Relaxed structures from a DFT study of H on N's site at the threading edge (a-type) dislocation in AlN (P63mc)

They can include metastable forms and reference structures, such as a clean host or a free molecule. Learned potentials proposed many of the starting structures, and made any amorphous part.

The defect in the dipole's cell (Al340HN339, charge +1, net moment 1 μB), relaxed in r2SCAN:
680
Lattice="26.4386 0 -0.0002 1.6211 26.9622 -0.0001 0 0 9.9566" pbc="T T T"
Al 16.415 16.675 -0.001
Al 18.101 19.333 0.023
Al 15.082 19.514 -0.001
Al 18.762 24.658 0
Al 19.928 22.032 0.11
N 8.981 9.053 1.817
N 23.318 19.047 1.848
N 24.26 21.866 1.833
N 22.193 0.132 1.901
N 18.924 0.158 1.903
N 15.606 0.337 1.903
N 25.514 0.268 1.894
N 2.398 0.441 1.892
N 12.284 0.547 1.9
N 5.71 0.605 1.895
N 8.994 0.661 1.898
N 20.573 2.8 1.895
N 23.809 2.821 1.894
N 0.653 2.943 1.893
N 17.331 2.875 1.897
N 3.971 3.116 1.894
N 14.032 3.053 1.899
N 7.33 3.312 1.898
N 10.679 3.282 1.9
N 19.012 5.498 1.892
N 22.189 5.466 1.889
N 25.378 5.519 1.89
N 15.81 5.613 1.897
N 2.17 5.655 1.894
N 12.532 5.831 1.904
N 5.47 5.876 1.902
N 8.987 6.242 1.929
N 20.659 8.171 1.882
N 23.722 8.178 1.881
N 17.616 8.262 1.883
N 26.773 8.281 1.88
N 14.627 8.443 1.88
N 3.332 8.475 1.875
N 11.75 8.722 1.856
N 6.203 8.763 1.851
N 19.208 10.933 1.877
N 22.188 10.871 1.874
N 25.169 10.945 1.873
N 1.675 11.135 1.873
N 16.27 11.118 1.879
N 4.581 11.381 1.866
N 13.368 11.356 1.872
N 7.482 11.617 1.853
N 10.478 11.606 1.855
N 20.711 13.587 1.868
N 23.654 13.602 1.866
N 17.802 13.791 1.879
N 26.571 13.801 1.87
N 3.045 14.034 1.871
N 14.895 14.023 1.881
N 5.979 14.234 1.866
N 11.971 14.226 1.87
N 8.978 14.3 1.865
N 22.163 16.247 1.864
N 19.315 16.443 1.88
N 25.037 16.445 1.856
N 1.506 16.694 1.871
N 16.424 16.695 1.888
N 4.461 16.878 1.871
N 13.481 16.878 1.879
N 7.465 16.974 1.871
N 10.485 16.974 1.874
N 18.125 19.325 1.909
N 26.282 19.338 1.872
N 2.854 19.512 1.875
N 15.089 19.524 1.886
N 5.905 19.626 1.877
N 12.045 19.633 1.882
N 8.976 19.668 1.879
N 20.089 21.835 1.898
N 16.896 22.085 1.893
N 27.484 22.079 1.873
N 4.226 22.223 1.882
N 13.718 22.25 1.892
N 7.397 22.311 1.885
N 10.558 22.322 1.888
N 22.182 24.367 1.92
N 18.789 24.582 1.912
N 25.577 24.554 1.894
N 2.464 24.744 1.889
N 15.468 24.8 1.9
N 5.739 24.893 1.89
N 12.211 24.94 1.896
N 8.981 24.969 1.892
Al 18.94 1.977 2.475
Al 22.19 1.95 2.474
Al 15.648 2.142 2.477
Al 25.476 2.066 2.473
Al 2.347 2.232 2.473
Al 5.68 2.408 2.473
Al 12.321 2.354 2.476
Al 8.998 2.476 2.474
Al 20.593 4.602 2.475
Al 23.793 4.622 2.474
Al 0.585 4.734 2.475
Al 17.387 4.678 2.477
Al 14.132 4.847 2.48
Al 3.862 4.902 2.477
Al 7.231 5.105 2.495
Al 10.789 5.071 2.501
Al 19.107 7.294 2.479
Al 22.192 7.262 2.477
Al 25.281 7.314 2.477
Al 1.909 7.444 2.479
Al 16.052 7.407 2.482
Al 4.902 7.637 2.48
Al 13.06 7.599 2.483
Al 7.714 7.939 2.489
Al 10.225 7.908 2.486
Al 20.68 9.958 2.479
Al 23.7 9.964 2.477
Al 17.682 10.054 2.48
Al 26.7 10.073 2.475
Al 14.736 10.241 2.478
Al 3.213 10.27 2.473
Al 6.112 10.533 2.47
Al 11.836 10.5 2.472
Al 8.976 10.75 2.469
Al 22.187 12.641 2.477
Al 19.202 12.708 2.481
Al 25.169 12.724 2.473
Al 1.662 12.927 2.471
Al 16.275 12.91 2.478
Al 13.368 13.144 2.476
Al 4.574 13.164 2.47
Al 7.494 13.365 2.473
Al 10.456 13.356 2.475
Al 20.686 15.332 2.476
Al 23.666 15.358 2.469
Al 17.782 15.569 2.482
Al 26.571 15.586 2.471
Al 3.043 15.823 2.471
Al 14.889 15.815 2.483
Al 5.989 16.006 2.473
Al 11.955 15.999 2.478
Al 8.974 16.068 2.475
Al 24.943 18.206 2.456
Al 1.422 18.483 2.469
Al 16.507 18.487 2.481
Al 4.416 18.66 2.47
Al 13.527 18.662 2.479
Al 7.452 18.753 2.472
Al 10.499 18.754 2.475
Al 18.433 21.116 2.498
Al 25.998 21.113 2.463
Al 2.69 21.294 2.464
Al 15.252 21.31 2.48
Al 5.838 21.41 2.468
Al 12.113 21.419 2.475
Al 8.979 21.453 2.472
Al 20.42 23.589 2.493
Al 23.955 23.658 2.466
Al 17.064 23.879 2.477
Al 27.304 23.86 2.466
Al 4.142 24.009 2.468
Al 13.801 24.042 2.476
Al 7.376 24.101 2.47
Al 10.586 24.114 2.473
Al 22.171 26.226 2.476
Al 18.848 26.389 2.479
Al 25.51 26.358 2.469
Al 2.4 26.533 2.47
Al 15.521 26.601 2.476
Al 5.708 26.687 2.47
Al 12.236 26.742 2.474
Al 8.982 26.77 2.472
Al 22.05 17.933 2.55
Al 19.365 18.159 2.575
Al 23.085 20.709 2.609
N 7.685 7.843 4.339
N 10.258 7.822 4.34
N 6.115 10.504 4.349
N 8.975 10.72 4.325
N 7.501 13.345 4.348
N 20.673 15.329 4.348
N 23.674 15.347 4.341
N 25.015 18.169 4.32
N 18.939 1.992 4.388
N 22.191 1.966 4.385
N 25.477 2.093 4.381
N 15.647 2.166 4.388
N 2.348 2.262 4.382
N 5.682 2.435 4.388
N 12.315 2.381 4.391
N 8.998 2.499 4.39
N 20.594 4.613 4.38
N 23.792 4.636 4.378
N 17.391 4.69 4.382
N 0.581 4.754 4.378
N 3.856 4.924 4.383
N 14.136 4.865 4.386
N 7.241 5.135 4.391
N 10.768 5.107 4.392
N 19.112 7.292 4.372
N 22.192 7.264 4.371
N 25.276 7.314 4.369
N 1.894 7.437 4.365
N 16.066 7.398 4.37
N 4.869 7.612 4.359
N 13.09 7.574 4.363
N 17.677 10.04 4.368
N 20.678 9.952 4.367
N 23.701 9.959 4.364
N 26.705 10.061 4.362
N 3.218 10.249 4.361
N 14.73 10.22 4.367
N 11.832 10.472 4.354
N 22.185 12.637 4.361
N 19.19 12.697 4.366
N 25.18 12.709 4.357
N 1.679 12.904 4.36
N 16.259 12.888 4.368
N 4.589 13.143 4.357
N 13.354 13.121 4.364
N 10.447 13.335 4.35
N 17.769 15.55 4.368
N 26.591 15.556 4.357
N 3.058 15.802 4.36
N 14.876 15.792 4.373
N 5.998 15.991 4.358
N 11.945 15.982 4.363
N 8.974 16.055 4.358
N 22.113 17.966 4.407
N 19.333 18.185 4.445
N 1.448 18.467 4.359
N 16.468 18.466 4.368
N 13.51 18.649 4.371
N 4.426 18.651 4.363
N 7.454 18.748 4.365
N 10.494 18.747 4.368
N 23.085 20.696 4.389
N 18.313 21.119 4.397
N 26.011 21.115 4.377
N 2.691 21.299 4.374
N 15.23 21.309 4.388
N 5.837 21.416 4.374
N 12.109 21.423 4.379
N 8.978 21.459 4.375
N 20.414 23.616 4.408
N 23.964 23.662 4.391
N 17.056 23.908 4.396
N 27.301 23.881 4.383
N 4.139 24.029 4.38
N 7.377 24.117 4.38
N 10.586 24.128 4.382
N 13.8 24.059 4.388
N 22.171 26.233 4.398
N 18.846 26.414 4.392
N 25.511 26.387 4.384
N 2.4 26.563 4.381
N 15.517 26.63 4.39
N 5.71 26.714 4.383
N 8.983 26.791 4.384
N 12.234 26.764 4.387
H 20.75 20.524 4.513
Al 12.541 5.838 4.94
Al 5.456 5.885 4.936
Al 8.98 6.298 4.859
Al 8.979 8.993 4.938
Al 23.525 19.018 4.941
Al 18.918 0.186 4.965
Al 22.196 0.161 4.96
Al 25.52 0.305 4.96
Al 15.598 0.369 4.965
Al 2.403 0.475 4.961
Al 5.713 0.631 4.96
Al 12.277 0.576 4.963
Al 8.993 0.683 4.96
Al 20.573 2.82 4.962
Al 23.812 2.845 4.959
Al 17.329 2.898 4.962
Al 0.655 2.971 4.959
Al 3.971 3.144 4.957
Al 14.03 3.079 4.96
Al 7.329 3.338 4.952
Al 10.676 3.311 4.953
Al 19.016 5.506 4.961
Al 22.19 5.476 4.96
Al 25.376 5.531 4.958
Al 15.818 5.622 4.957
Al 2.161 5.668 4.953
Al 20.66 8.166 4.965
Al 23.722 8.173 4.963
Al 17.617 8.251 4.966
Al 26.772 8.273 4.961
Al 14.631 8.423 4.965
Al 3.328 8.457 4.961
Al 6.209 8.725 4.952
Al 11.745 8.686 4.954
Al 19.198 10.914 4.969
Al 22.189 10.857 4.967
Al 25.179 10.927 4.963
Al 1.689 11.11 4.961
Al 16.254 11.091 4.968
Al 13.352 11.328 4.963
Al 4.595 11.354 4.959
Al 7.493 11.586 4.957
Al 10.463 11.574 4.958
Al 20.7 13.564 4.973
Al 23.668 13.576 4.963
Al 17.776 13.756 4.972
Al 26.596 13.767 4.961
Al 3.067 14.006 4.959
Al 14.871 13.993 4.968
Al 5.995 14.212 4.96
Al 11.952 14.201 4.964
Al 8.976 14.281 4.96
Al 22.17 16.191 4.954
Al 19.286 16.381 4.99
Al 25.072 16.405 4.962
Al 1.532 16.668 4.959
Al 16.396 16.668 4.975
Al 4.477 16.86 4.962
Al 13.46 16.858 4.97
Al 7.469 16.962 4.962
Al 10.477 16.961 4.965
Al 17.982 19.345 4.984
Al 26.341 19.318 4.953
Al 2.877 19.505 4.962
Al 15.047 19.515 4.975
Al 5.912 19.623 4.963
Al 12.03 19.629 4.969
Al 8.974 19.666 4.965
Al 24.325 21.884 4.976
Al 16.841 22.124 4.986
Al 27.507 22.097 4.966
Al 4.234 22.238 4.964
Al 7.399 22.322 4.964
Al 10.553 22.332 4.966
Al 13.7 22.264 4.972
Al 22.176 24.394 4.967
Al 18.772 24.618 4.977
Al 25.587 24.598 4.961
Al 2.471 24.778 4.962
Al 15.457 24.834 4.97
Al 5.743 24.918 4.962
Al 8.981 24.989 4.963
Al 12.206 24.961 4.966
Al 19.943 21.88 5.06
Al 20.808 19.035 5.164
N 11.75 8.722 6.834
N 6.204 8.762 6.829
N 8.981 9.053 6.795
N 25.174 10.935 6.85
N 4.582 11.379 6.845
N 7.483 11.617 6.831
N 10.478 11.606 6.833
N 20.708 13.579 6.849
N 23.668 13.575 6.84
N 26.579 13.789 6.849
N 3.049 14.031 6.849
N 5.981 14.233 6.844
N 11.97 14.225 6.849
N 8.978 14.299 6.843
N 22.192 16.145 6.798
N 4.468 16.878 6.849
N 7.467 16.974 6.85
N 23.56 18.994 6.791
N 26.36 19.334 6.845
N 22.193 0.133 6.878
N 18.923 0.164 6.882
N 15.6 0.347 6.879
N 25.513 0.268 6.873
N 2.398 0.441 6.871
N 5.71 0.606 6.874
N 12.281 0.55 6.878
N 8.993 0.663 6.877
N 20.573 2.801 6.873
N 23.809 2.821 6.872
N 0.653 2.942 6.871
N 17.331 2.877 6.876
N 3.971 3.115 6.872
N 14.03 3.056 6.876
N 7.329 3.312 6.877
N 10.678 3.284 6.878
N 19.012 5.498 6.87
N 22.189 5.466 6.867
N 25.378 5.518 6.868
N 15.81 5.614 6.875
N 2.171 5.654 6.872
N 12.531 5.832 6.882
N 5.471 5.876 6.88
N 8.987 6.242 6.908
N 20.659 8.17 6.861
N 23.722 8.175 6.859
N 17.616 8.261 6.862
N 26.775 8.277 6.858
N 14.627 8.442 6.859
N 3.333 8.473 6.854
N 19.206 10.93 6.856
N 22.189 10.866 6.852
N 1.678 11.13 6.851
N 16.268 11.116 6.859
N 13.368 11.355 6.851
N 17.796 13.785 6.862
N 14.894 14.022 6.858
N 19.309 16.408 6.863
N 25.06 16.426 6.851
N 1.52 16.691 6.85
N 16.421 16.697 6.869
N 13.477 16.877 6.858
N 10.484 16.974 6.853
N 18.013 19.349 6.86
N 2.883 19.515 6.851
N 15.056 19.525 6.867
N 5.914 19.627 6.854
N 12.034 19.634 6.861
N 8.976 19.669 6.857
N 20.028 21.899 6.885
N 24.265 21.859 6.89
N 16.868 22.103 6.889
N 27.484 22.078 6.869
N 4.228 22.225 6.864
N 7.397 22.312 6.864
N 10.555 22.323 6.867
N 13.708 22.254 6.873
N 22.176 24.371 6.892
N 18.772 24.611 6.888
N 25.572 24.553 6.877
N 2.463 24.744 6.87
N 15.462 24.808 6.88
N 5.739 24.894 6.869
N 12.208 24.942 6.874
N 8.98 24.971 6.871
N 20.896 19.029 7.044
Al 6.113 10.531 7.448
Al 11.836 10.5 7.45
Al 8.977 10.749 7.447
Al 4.578 13.162 7.449
Al 26.592 15.57 7.449
Al 3.054 15.819 7.449
Al 22.279 17.838 7.374
Al 19.292 18.169 7.435
Al 1.465 18.483 7.448
Al 4.431 18.66 7.45
Al 22.956 20.631 7.363
Al 18.419 21.131 7.438
Al 25.985 21.093 7.442
Al 2.69 21.292 7.446
Al 5.838 21.41 7.448
Al 20.389 23.616 7.441
Al 23.938 23.656 7.445
Al 27.299 23.859 7.445
Al 4.141 24.01 7.447
Al 7.376 24.102 7.449
Al 22.17 26.228 7.447
Al 25.507 26.356 7.449
Al 2.399 26.532 7.449
Al 5.708 26.688 7.449
Al 18.941 1.981 7.453
Al 22.19 1.951 7.451
Al 15.645 2.147 7.454
Al 25.475 2.066 7.451
Al 2.347 2.232 7.452
Al 5.679 2.408 7.452
Al 12.319 2.356 7.454
Al 8.998 2.477 7.453
Al 20.593 4.603 7.454
Al 23.793 4.622 7.453
Al 0.585 4.734 7.453
Al 17.387 4.679 7.455
Al 14.131 4.848 7.458
Al 3.862 4.901 7.456
Al 7.23 5.105 7.473
Al 10.788 5.072 7.479
Al 19.107 7.293 7.458
Al 22.192 7.261 7.456
Al 25.282 7.312 7.455
Al 1.91 7.442 7.457
Al 16.051 7.407 7.461
Al 4.903 7.636 7.459
Al 13.059 7.6 7.462
Al 7.715 7.939 7.467
Al 10.225 7.908 7.464
Al 20.68 9.956 7.457
Al 23.701 9.961 7.455
Al 17.681 10.052 7.459
Al 26.704 10.068 7.454
Al 14.735 10.241 7.457
Al 3.215 10.267 7.452
Al 22.189 12.635 7.454
Al 19.2 12.705 7.46
Al 25.179 12.709 7.453
Al 1.669 12.921 7.45
Al 16.272 12.908 7.46
Al 13.367 13.143 7.454
Al 7.495 13.364 7.452
Al 10.456 13.355 7.453
Al 20.695 15.326 7.47
Al 23.691 15.318 7.456
Al 17.78 15.564 7.472
Al 14.887 15.814 7.459
Al 5.993 16.004 7.451
Al 11.954 15.998 7.456
Al 8.975 16.067 7.453
Al 25.052 18.195 7.464
Al 16.474 18.496 7.475
Al 13.512 18.661 7.46
Al 7.455 18.753 7.451
Al 10.495 18.753 7.454
Al 15.242 21.311 7.457
Al 12.109 21.42 7.454
Al 8.978 21.454 7.451
Al 17.061 23.893 7.452
Al 13.799 24.045 7.454
Al 10.585 24.115 7.452
Al 18.841 26.405 7.451
Al 15.519 26.606 7.454
Al 12.235 26.743 7.452
Al 8.982 26.771 7.45
Al 21.019 19.255 8.975
N 22.183 17.875 9.237
N 22.636 20.607 9.227
N 22.192 7.264 9.349
N 25.276 7.314 9.347
N 1.894 7.437 9.344
N 16.066 7.4 9.349
N 4.869 7.612 9.337
N 13.091 7.576 9.341
N 7.685 7.844 9.318
N 10.259 7.823 9.318
N 17.678 10.044 9.347
N 20.678 9.953 9.345
N 23.702 9.959 9.343
N 26.705 10.06 9.341
N 3.218 10.25 9.339
N 14.734 10.225 9.346
N 6.115 10.504 9.327
N 11.834 10.474 9.332
N 8.976 10.721 9.304
N 22.186 12.635 9.338
N 19.193 12.701 9.344
N 25.181 12.706 9.338
N 1.677 12.907 9.339
N 16.271 12.903 9.349
N 4.588 13.144 9.336
N 13.359 13.124 9.343
N 7.502 13.346 9.326
N 10.45 13.336 9.329
N 20.686 15.336 9.344
N 23.674 15.333 9.334
N 26.588 15.563 9.335
N 3.056 15.805 9.339
N 5.997 15.992 9.336
N 11.952 15.984 9.342
N 8.976 16.056 9.337
N 24.978 18.2 9.35
N 19.449 18.281 9.326
N 1.429 18.472 9.344
N 4.418 18.653 9.344
N 7.453 18.749 9.345
N 10.501 18.748 9.348
N 18.939 2 9.366
N 22.193 1.969 9.363
N 25.475 2.088 9.36
N 15.644 2.172 9.366
N 2.346 2.259 9.361
N 5.682 2.433 9.366
N 12.315 2.38 9.369
N 8.998 2.498 9.368
N 20.595 4.615 9.358
N 23.792 4.636 9.356
N 17.391 4.693 9.361
N 0.58 4.752 9.356
N 3.855 4.923 9.361
N 14.135 4.868 9.365
N 7.241 5.134 9.37
N 10.768 5.107 9.371
N 19.112 7.294 9.35
N 17.811 15.592 9.358
N 14.892 15.799 9.35
N 16.533 18.484 9.374
N 13.533 18.652 9.354
N 18.442 21.111 9.369
N 25.889 21.093 9.353
N 2.657 21.295 9.354
N 15.264 21.306 9.366
N 5.828 21.415 9.353
N 12.12 21.421 9.359
N 8.979 21.458 9.354
N 23.907 23.644 9.366
N 20.409 23.685 9.381
N 17.071 23.906 9.375
N 27.28 23.871 9.359
N 4.132 24.026 9.358
N 7.375 24.116 9.358
N 10.588 24.127 9.361
N 13.806 24.056 9.366
N 22.171 26.249 9.373
N 18.841 26.437 9.37
N 25.501 26.373 9.364
N 2.395 26.557 9.36
N 15.519 26.628 9.369
N 5.708 26.711 9.361
N 8.983 26.79 9.363
N 12.235 26.762 9.366
Al 8.98 6.298 9.837
Al 18.919 0.197 9.943
Al 22.196 0.166 9.939
Al 25.515 0.298 9.938
Al 15.594 0.379 9.946
Al 2.4 0.471 9.939
Al 5.712 0.629 9.938
Al 12.277 0.575 9.941
Al 8.993 0.682 9.939
Al 20.574 2.822 9.94
Al 23.812 2.846 9.938
Al 17.328 2.902 9.94
Al 0.654 2.969 9.937
Al 3.97 3.142 9.935
Al 14.028 3.082 9.939
Al 7.329 3.337 9.93
Al 10.676 3.311 9.931
Al 19.016 5.507 9.939
Al 22.19 5.477 9.939
Al 25.376 5.531 9.936
Al 15.818 5.624 9.935
Al 2.161 5.667 9.931
Al 12.541 5.84 9.918
Al 5.456 5.884 9.914
Al 20.659 8.167 9.943
Al 23.723 8.173 9.941
Al 17.618 8.253 9.944
Al 26.773 8.272 9.94
Al 14.632 8.427 9.943
Al 3.327 8.458 9.939
Al 6.209 8.725 9.93
Al 11.746 8.687 9.933
Al 8.979 8.993 9.917
Al 19.2 10.918 9.947
Al 22.189 10.857 9.945
Al 25.18 10.925 9.943
Al 1.688 11.112 9.94
Al 16.259 11.1 9.945
Al 13.354 11.33 9.942
Al 4.595 11.355 9.937
Al 7.493 11.587 9.936
Al 10.464 11.575 9.937
Al 20.703 13.569 9.948
Al 23.668 13.571 9.946
Al 17.793 13.781 9.948
Al 26.593 13.771 9.94
Al 3.067 14.008 9.939
Al 14.877 13.998 9.948
Al 5.995 14.212 9.939
Al 11.955 14.202 9.943
Al 8.977 14.282 9.939
Al 22.176 16.207 9.948
Al 25.063 16.408 9.935
Al 19.344 16.474 9.947
Al 1.527 16.67 9.94
Al 4.476 16.861 9.941
Al 13.47 16.858 9.949
Al 7.47 16.962 9.941
Al 10.481 16.961 9.944
Al 23.413 18.982 9.938
Al 26.311 19.321 9.944
Al 2.863 19.504 9.944
Al 5.908 19.623 9.943
Al 12.042 19.628 9.948
Al 8.977 19.666 9.944
Al 24.148 21.842 9.884
Al 27.449 22.086 9.931
Al 4.218 22.234 9.94
Al 7.396 22.321 9.942
Al 10.558 22.33 9.944
Al 13.717 22.26 9.949
Al 22.168 24.426 9.948
Al 25.567 24.577 9.938
Al 2.461 24.769 9.939
Al 15.461 24.831 9.948
Al 5.74 24.915 9.94
Al 8.981 24.987 9.941
Al 12.208 24.959 9.944
Al 16.878 22.117 9.955
